Calculated properties

1. Li₅HF₄ in C2/m: PET-MAD-S 1.6 (machine-learned potential) lowest zone-center optical phonon frequency (negative if imaginary) 208.6 cm-1
2. Hg₆S₂SeTe₃ in P3m1: Stillinger-Weber (force field) volume per atom 29.6 Å³/atom
3. Ca2In3Cu2 in C2/m: AM05 density of states N(E) averaged over approximately EF ± 0.2 eV 0.445 states/eV per atom
4. Ba₂CN₂Cl₂ in C2/m: GGA-PBEsol average of the 3 shortest interatomic distances from the Ba site 2.753 Å
5. IrRe₃ in Pm3̄m, -2% biaxial strain in the (001) plane: r²SCAN volume per atom 14.3 Å³/atom
6. TiBr2I2 in Cmmm: rev-vdW-DF2 E_form -1.24 eV/atom
7. InPd₆Mn in P4/mmm: MS-B86bl calculated energy gap 0.00 eV
8. PbTi₃ in I4/mmm: LAK (remark: doubtful: it includes the strain energy of another functional's geometry) E_form 0.03 eV/atom
9. Lu₂Ge₂O₅ in P3̄m1, on the lattice of Sc2Ge2O5: GGA-PBEsol directional harmonic mean hole mass ⟨1/mh*⟩⁻¹ 1.097 m₀
10. PdCoSrO₆ in P3̄1c: HSE net magnetization 0.33 Bohr magnetons per atom
11. LaCa₃Se₄ in Cmmm, -0.75% uniaxial strain along [010]: r²SCAN longest La–X distance (X = first-shell neighbor) 3.034 Å, mean strain normal to the load axis 0.097 %
12. Ni₂Sr₃O₅ in Cmmm: DFT-LDA (remark: doubtful: it includes the strain energy of another functional's geometry) E_form -2.40 eV/atom
13. ZnPb₃S₄ in P4̄3m: PET-OMat-S (machine-learned potential) volume per atom 31.7 Å³/atom
14. C34H44 in P-1: r²SCAN+D3(BJ) (remark: doubtful: the cell isn't fully relaxed) electron effective mass 4.70 m₀
15. Al2GeTe in I-42d, at 4 GPa: PET-OMAD-S (machine-learned potential) volume per atom 24.8 Å³/atom
16. Mn5Pd in Amm2: r²SCAN+rVV10 (remark: doubtful: it includes the strain energy of another functional's geometry) E_form 0.49 eV/atom